Relaxed structures from a DFT study of N on As's site at the As core of the 90° Shockley partial in BAs (F-43m)

They can include metastable forms and reference structures, such as a clean host or a free molecule. Learned potentials proposed many of the starting structures, and made any amorphous part.

The defect in the dipole's cell (As287B288N), relaxed in r2SCAN:
576
Lattice="16.5858 -16.6472 0.0114 18.557 16.6472 -0.0169 0 0 13.5337" pbc="T T T"
As 17.33 -14.207 0.022
B 19.242 -13.497 0.022
As 13.285 -11.443 0.016
As 19.155 -11.424 0.015
B 15.238 -10.738 0.017
B 21.073 -10.703 0.01
As 9.267 -8.679 0.021
As 15.201 -8.655 0.013
As 21.045 -8.649 0.007
B 11.246 -7.964 0.004
B 17.161 -7.964 0.012
As 17.179 -5.887 0.012
As 22.99 -5.913 0.002
B 24.938 -5.259 0.019
B 7.251 -5.172 0.01
B 13.261 -5.174 0.008
B 19.144 -5.198 0.009
As 24.968 -3.207 0.029
As 30.65 -3.234 -0.002
As 7.187 -3.08 0.003
As 13.34 -3.087 0.009
As 19.224 -3.122 0.01
B 3.213 -2.432 0.024
B 15.356 -2.412 0.009
B 21.195 -2.437 0.004
As 15.574 -0.337 0.023
B 0.987 0.35 0.032
B 17.558 0.358 0.005
As 17.792 2.43 0.01
As 29.998 2.372 0.016
As 6.494 2.487 0.006
As 12.065 2.554 0.024
B 25.819 3.016 0.037
B 19.78 3.128 0.006
B 31.938 3.125 0.01
B 14.002 3.179 0.009
As 25.843 5.135 0.017
As 14.081 5.228 0.01
As 19.888 5.2 0.006
B 27.834 5.845 0.005
B 16.025 5.903 0.008
B 21.87 5.876 0.007
As 10.268 7.976 -0.002
As 16.065 7.961 0.014
As 21.9 7.96 0.006
B 12.216 8.634 0.023
B 17.997 8.658 0.039
B 23.865 8.653 0.011
As 12.193 10.672 0.035
As 17.982 10.72 0.009
As 23.853 10.749 0.004
B 14.116 11.364 0
B 19.915 11.427 0.004
As 19.838 13.503 0.002
B 15.952 14.158 0
B 26.911 -2.585 0.109
As 2.989 -0.341 0.065
B 6.743 0.392 0.077
B 11.605 0.571 0.296
As 27.216 -0.589 0.412
B 9.952 0.564 0.991
As 29.493 -0.561 1.545
As 9.33 2.54 1.526
As 10.3 -3.007 1.59
B 7.366 5.967 1.642
As 14.409 -14.217 1.71
B 16.335 -13.502 1.713
As 16.238 -11.429 1.707
As 22.043 -11.398 1.692
B 12.254 -10.783 1.707
B 18.174 -10.731 1.706
As 12.232 -8.671 1.7
As 18.139 -8.659 1.702
As 23.937 -8.649 1.677
B 8.268 -7.964 1.718
B 14.209 -7.968 1.706
B 20.082 -7.961 1.7
B 25.882 -8.004 1.695
As 25.878 -5.976 1.705
As 14.228 -5.873 1.706
As 20.097 -5.895 1.7
As 8.28 -5.84 1.699
B 16.213 -5.191 1.705
B 22.047 -5.215 1.696
B 10.274 -5.126 1.65
As 4.24 -3.107 1.718
As 16.294 -3.109 1.709
As 22.113 -3.146 1.698
B 29.707 -2.587 1.697
B 24.066 -2.489 1.714
B 6.195 -2.369 1.729
B 12.386 -2.352 1.683
B 18.285 -2.419 1.702
As 24.237 -0.405 1.682
As 18.48 -0.342 1.694
B 33.233 0.343 1.684
B 14.696 0.369 1.726
B 20.477 0.366 1.677
As 14.901 2.445 1.703
As 20.733 2.447 1.705
As 3.642 2.453 1.707
B 28.871 2.98 1.704
B 16.863 3.134 1.703
B 22.775 3.084 1.695
B 5.519 3.193 1.688
B 11.181 3.307 1.685
As 28.825 5.119 1.695
As 16.968 5.204 1.703
As 22.852 5.171 1.697
As 11.209 5.31 1.693
B 24.85 5.834 1.718
B 13.149 5.934 1.701
B 18.933 5.897 1.695
As 13.193 7.968 1.723
As 24.843 7.952 1.715
B 15.143 8.652 1.724
B 20.92 8.654 1.694
As 15.087 10.7 1.706
As 20.904 10.74 1.699
B 17.013 11.37 1.719
B 22.855 11.452 1.697
As 16.933 13.458 1.702
B 18.832 14.193 1.692
As 18.617 16.285 1.698
B 27.81 -5.323 1.755
As 27.803 -3.296 1.799
As 12.729 -0.281 1.768
B 3.964 0.372 1.769
As 26.737 2.314 1.776
As 18.979 7.957 1.772
As 6.032 -0.27 1.867
B 26.194 0.284 1.938
As 9.845 -0.238 3.027
B 8.35 3.275 3.248
B 9.401 -2.3 3.291
As 32.282 -0.39 3.343
B 23.303 0.31 3.345
B 30.238 0.306 3.316
As 8.332 5.297 3.312
As 17.334 -14.206 3.404
B 19.243 -13.492 3.406
As 13.281 -11.45 3.396
As 19.153 -11.426 3.398
B 15.237 -10.744 3.397
B 21.074 -10.72 3.391
As 9.269 -8.683 3.399
As 15.202 -8.661 3.395
As 21.041 -8.664 3.389
B 11.243 -7.953 3.387
B 17.162 -7.968 3.394
B 22.973 -7.98 3.376
As 17.181 -5.891 3.393
As 22.975 -5.94 3.386
As 11.253 -5.834 3.369
B 24.918 -5.316 3.391
B 13.25 -5.158 3.398
B 19.143 -5.199 3.391
B 7.296 -5.117 3.4
As 24.93 -3.298 3.397
As 30.645 -3.215 3.408
As 13.309 -3.061 3.407
As 19.223 -3.126 3.39
As 7.288 -2.98 3.393
B 3.192 -2.439 3.401
B 15.341 -2.402 3.405
B 21.186 -2.437 3.386
As 21.349 -0.358 3.373
As 2.97 -0.345 3.415
As 15.556 -0.326 3.44
B 0.995 0.354 3.39
B 11.789 0.397 3.442
B 17.565 0.367 3.412
As 17.799 2.444 3.397
As 23.711 2.369 3.414
As 29.966 2.382 3.376
As 12.029 2.482 3.373
As 6.469 2.553 3.394
B 13.978 3.146 3.392
B 31.926 3.115 3.377
B 19.772 3.169 3.413
As 25.837 5.129 3.435
As 14.066 5.208 3.391
As 19.877 5.281 3.416
B 27.834 5.837 3.396
B 16.01 5.893 3.395
B 21.871 5.883 3.382
B 10.252 5.968 3.376
As 16.115 7.942 3.442
As 10.258 7.992 3.387
As 21.825 7.96 3.415
B 12.203 8.635 3.403
B 23.836 8.672 3.416
As 12.195 10.666 3.422
As 18.004 10.663 3.439
As 23.868 10.775 3.388
B 14.109 11.377 3.398
B 19.902 11.427 3.389
As 19.826 13.498 3.381
B 15.943 14.173 3.378
B 26.829 -2.595 3.507
B 25.81 3.009 3.477
B 6.921 0.555 3.695
B 18.15 8.533 3.673
As 26.516 -0.592 3.811
B 8.567 0.553 4.402
As 24.226 -0.561 4.929
As 9.189 2.519 4.926
As 10.289 -3.005 5.04
B 33.222 0.342 5.047
B 7.373 5.954 5.03
As 14.394 -14.22 5.089
B 16.327 -13.509 5.094
As 16.233 -11.434 5.091
As 22.039 -11.39 5.09
B 12.279 -10.75 5.088
B 18.171 -10.736 5.09
As 12.248 -8.654 5.079
As 18.134 -8.664 5.087
As 23.94 -8.652 5.065
B 8.274 -7.968 5.09
B 14.219 -7.959 5.085
B 20.076 -7.97 5.082
B 25.879 -7.988 5.087
As 25.877 -5.957 5.096
As 14.236 -5.872 5.083
As 20.088 -5.909 5.083
As 8.282 -5.847 5.085
B 27.813 -5.308 5.124
B 16.219 -5.191 5.085
B 22.032 -5.238 5.077
B 10.27 -5.126 5.066
As 22.082 -3.187 5.078
As 4.199 -3.149 5.085
As 16.305 -3.113 5.086
B 24.024 -2.575 5.074
B 29.665 -2.51 5.087
B 6.142 -2.389 5.082
B 18.293 -2.419 5.082
B 12.339 -2.344 5.12
As 29.482 -0.415 5.056
As 18.494 -0.343 5.091
B 3.842 0.368 5.12
B 14.589 0.387 5.144
B 20.471 0.363 5.071
As 20.725 2.439 5.083
As 3.638 2.458 5.088
As 14.9 2.465 5.09
B 22.745 3.106 5.084
B 28.953 3.085 5.096
B 5.522 3.212 5.09
B 11.128 3.176 5.059
B 16.888 3.168 5.082
As 11.177 5.234 5.063
As 22.838 5.187 5.084
As 28.876 5.174 5.083
As 17 5.276 5.081
B 13.121 5.899 5.081
B 24.836 5.857 5.1
B 18.937 6.243 5.079
As 13.152 7.947 5.088
N 18.959 7.965 5.078
As 24.85 7.964 5.086
B 20.582 8.542 5.078
B 15.087 8.629 5.079
As 15.082 10.686 5.078
As 20.838 10.681 5.075
B 17 11.415 5.075
B 22.82 11.396 5.075
As 16.927 13.483 5.07
B 18.837 14.199 5.072
As 18.631 16.29 5.06
As 27.801 -3.277 5.16
As 5.791 -0.298 5.172
As 12.5 -0.253 5.241
As 26.985 2.347 5.165
B 27.531 0.305 5.327
As 8.673 -0.27 6.405
B 18.152 8.539 6.486
As 11.267 -5.855 6.75
B 9.129 -2.332 6.663
As 21.427 -0.367 6.727
As 32.359 -0.382 6.749
B 23.481 0.311 6.7
B 30.416 0.301 6.717
As 23.749 2.378 6.744
B 19.764 3.171 6.745
B 8.347 3.255 6.66
As 8.324 5.282 6.716
As 19.872 5.28 6.743
As 16.119 7.951 6.719
As 21.817 7.951 6.743
B 23.82 8.654 6.75
As 18.007 10.668 6.713
As 17.33 -14.207 6.79
B 19.242 -13.497 6.789
As 13.286 -11.442 6.783
As 19.155 -11.424 6.782
B 15.239 -10.738 6.784
B 21.072 -10.704 6.777
As 9.271 -8.679 6.782
As 15.202 -8.655 6.78
As 21.043 -8.649 6.775
B 11.249 -7.964 6.767
B 17.162 -7.964 6.779
B 22.981 -7.963 6.76
As 17.18 -5.887 6.779
As 22.99 -5.914 6.77
B 24.936 -5.26 6.787
B 7.244 -5.177 6.774
B 13.262 -5.174 6.774
B 19.144 -5.199 6.775
As 24.967 -3.208 6.797
As 30.647 -3.231 6.761
As 7.182 -3.085 6.768
As 13.341 -3.086 6.775
As 19.225 -3.123 6.775
B 3.209 -2.435 6.79
B 15.356 -2.409 6.775
B 21.196 -2.44 6.767
As 2.987 -0.343 6.83
As 15.576 -0.332 6.788
B 0.986 0.351 6.799
B 6.739 0.387 6.842
B 17.56 0.365 6.768
As 17.794 2.443 6.771
As 29.998 2.374 6.783
As 6.492 2.484 6.771
As 12.066 2.554 6.789
B 25.82 3.016 6.802
B 31.938 3.126 6.777
B 14.003 3.182 6.775
As 25.842 5.135 6.782
As 14.079 5.228 6.774
B 27.834 5.845 6.771
B 10.251 5.945 6.752
B 16.017 5.906 6.767
B 21.864 5.88 6.781
As 10.257 7.975 6.761
B 12.199 8.634 6.78
As 12.188 10.673 6.798
As 23.841 10.742 6.766
B 14.111 11.367 6.76
B 19.908 11.432 6.762
As 19.835 13.504 6.767
B 15.946 14.171 6.757
B 26.91 -2.584 6.876
B 11.605 0.571 7.062
As 27.216 -0.589 7.179
B 9.951 0.563 7.756
As 29.493 -0.561 8.311
As 9.329 2.54 8.291
As 23.937 -8.649 8.446
B 10.274 -5.126 8.414
As 10.299 -3.007 8.355
B 12.386 -2.352 8.448
As 24.238 -0.405 8.448
B 20.478 0.367 8.425
As 20.733 2.447 8.442
B 11.181 3.306 8.45
B 7.366 5.967 8.409
As 18.979 7.957 8.387
B 15.142 8.653 8.438
B 17.013 11.37 8.433
As 16.933 13.457 8.437
As 14.409 -14.217 8.477
B 16.335 -13.502 8.48
As 16.238 -11.429 8.475
As 22.043 -11.398 8.459
B 12.254 -10.783 8.473
B 18.174 -10.731 8.473
As 12.232 -8.671 8.465
As 18.139 -8.659 8.47
B 8.268 -7.965 8.467
B 14.209 -7.968 8.472
B 20.082 -7.961 8.468
B 25.881 -8.004 8.462
As 25.878 -5.976 8.472
As 14.228 -5.873 8.472
As 20.097 -5.895 8.467
As 8.28 -5.841 8.461
B 27.81 -5.323 8.521
B 16.213 -5.191 8.471
B 22.047 -5.215 8.463
As 4.24 -3.107 8.483
As 16.294 -3.109 8.474
As 22.113 -3.146 8.464
B 29.707 -2.587 8.462
B 24.066 -2.489 8.481
B 6.195 -2.369 8.495
B 18.285 -2.419 8.465
As 12.729 -0.281 8.533
As 18.48 -0.342 8.455
B 33.233 0.343 8.45
B 3.963 0.373 8.534
B 14.696 0.369 8.491
As 26.736 2.314 8.542
As 14.901 2.445 8.468
As 3.642 2.453 8.473
B 28.871 2.98 8.471
B 16.863 3.134 8.467
B 22.775 3.084 8.456
B 5.519 3.192 8.454
As 28.825 5.119 8.462
As 16.968 5.204 8.46
As 22.852 5.171 8.463
As 11.209 5.31 8.458
B 24.85 5.834 8.482
B 13.148 5.934 8.462
B 18.933 5.897 8.465
As 13.192 7.968 8.455
As 24.843 7.952 8.456
B 20.92 8.654 8.464
As 15.086 10.7 8.455
As 20.904 10.74 8.457
B 22.855 11.452 8.461
B 18.832 14.193 8.455
As 18.617 16.285 8.464
As 27.803 -3.296 8.566
As 6.031 -0.269 8.634
B 26.195 0.284 8.705
As 9.846 -0.238 9.793
B 8.352 3.277 10.014
B 22.975 -7.979 10.145
As 11.251 -5.834 10.134
B 21.185 -2.434 10.149
B 9.403 -2.299 10.056
As 21.347 -0.353 10.133
As 32.285 -0.397 10.107
B 23.303 0.31 10.109
B 30.239 0.303 10.083
As 29.966 2.38 10.143
As 12.028 2.482 10.138
B 31.926 3.114 10.145
As 8.335 5.299 10.079
B 10.256 5.968 10.142
As 10.268 7.992 10.15
As 16.06 7.953 10.147
B 17.992 8.653 10.118
As 17.978 10.715 10.143
As 23.88 10.783 10.149
B 19.909 11.422 10.148
As 19.829 13.497 10.146
B 15.949 14.159 10.136
As 17.334 -14.207 10.171
B 19.244 -13.492 10.173
As 13.28 -11.45 10.164
As 19.154 -11.426 10.165
B 15.236 -10.744 10.164
B 21.074 -10.721 10.158
As 9.265 -8.683 10.161
As 15.201 -8.661 10.162
As 21.042 -8.664 10.157
B 11.24 -7.953 10.15
B 17.161 -7.968 10.161
As 17.18 -5.891 10.16
As 22.975 -5.939 10.154
B 24.919 -5.316 10.158
B 13.249 -5.159 10.164
B 19.143 -5.198 10.158
B 7.302 -5.112 10.164
As 24.931 -3.297 10.165
As 30.648 -3.218 10.172
As 13.307 -3.062 10.173
As 19.222 -3.124 10.155
As 7.294 -2.975 10.158
B 3.196 -2.436 10.167
B 15.34 -2.404 10.17
As 2.971 -0.344 10.181
As 15.554 -0.331 10.206
B 0.995 0.353 10.157
B 11.79 0.396 10.208
B 17.564 0.359 10.175
As 17.797 2.431 10.158
As 23.71 2.368 10.178
As 6.471 2.556 10.16
B 25.809 3.009 10.242
B 13.977 3.144 10.157
B 19.788 3.126 10.152
As 25.838 5.129 10.199
As 14.068 5.209 10.154
As 19.893 5.201 10.154
B 27.834 5.837 10.161
B 16.017 5.891 10.153
B 21.877 5.88 10.155
As 21.909 7.97 10.152
B 12.219 8.635 10.159
B 23.88 8.672 10.156
As 12.2 10.665 10.185
B 14.114 11.374 10.158
B 26.83 -2.595 10.274
B 6.924 0.561 10.46
As 26.516 -0.592 10.578
B 8.569 0.556 11.168
As 24.224 -0.56 11.695
As 9.191 2.521 11.693
As 12.243 -8.655 11.846
As 23.947 -8.652 11.832
B 20.075 -7.97 11.849
As 14.235 -5.872 11.85
As 20.087 -5.907 11.85
B 22.031 -5.234 11.844
B 10.27 -5.126 11.833
As 22.08 -3.181 11.845
As 10.289 -3.006 11.807
B 24.023 -2.574 11.84
B 6.156 -2.37 11.849
B 18.292 -2.42 11.849
As 29.484 -0.418 11.823
B 33.223 0.335 11.814
B 20.472 0.356 11.838
As 20.729 2.425 11.85
B 16.859 3.126 11.849
B 11.13 3.177 11.825
As 11.181 5.236 11.83
As 16.965 5.199 11.848
As 28.875 5.174 11.85
B 13.127 5.899 11.848
B 18.928 5.89 11.846
B 7.375 5.955 11.797
As 18.969 7.961 11.845
B 15.099 8.635 11.846
B 20.922 8.654 11.845
As 15.081 10.687 11.845
As 20.904 10.735 11.841
B 16.999 11.404 11.842
B 22.853 11.441 11.841
As 16.93 13.476 11.837
B 18.84 14.194 11.839
As 18.633 16.286 11.827
As 14.393 -14.224 11.856
B 16.326 -13.511 11.861
As 16.232 -11.435 11.858
As 22.041 -11.389 11.857
B 12.278 -10.75 11.855
B 18.17 -10.736 11.857
As 18.133 -8.664 11.854
B 8.28 -7.968 11.857
B 14.216 -7.959 11.852
B 25.89 -7.988 11.854
As 25.881 -5.958 11.863
As 8.284 -5.846 11.852
B 27.819 -5.31 11.891
B 16.218 -5.191 11.851
As 27.804 -3.278 11.927
As 4.222 -3.124 11.851
As 16.304 -3.114 11.853
B 29.67 -2.514 11.854
B 12.336 -2.347 11.887
As 5.798 -0.287 11.939
As 18.493 -0.345 11.858
B 3.845 0.37 11.887
B 14.579 0.374 11.911
As 26.984 2.347 11.932
As 14.885 2.442 11.858
As 3.639 2.459 11.855
B 22.747 3.101 11.85
B 28.952 3.084 11.863
B 5.524 3.213 11.857
As 22.845 5.182 11.851
B 24.842 5.857 11.867
As 13.161 7.948 11.855
As 24.865 7.964 11.853
As 12.497 -0.258 12.008
B 27.532 0.305 12.094
As 8.675 -0.267 13.172
B 9.132 -2.329 13.432
B 8.349 3.256 13.427
B 22.983 -7.962 13.525
As 11.266 -5.856 13.518
As 21.425 -0.362 13.501
As 32.362 -0.389 13.519
B 23.48 0.311 13.469
B 30.418 0.298 13.484
As 23.748 2.377 13.514
As 8.326 5.284 13.483
B 10.255 5.946 13.519
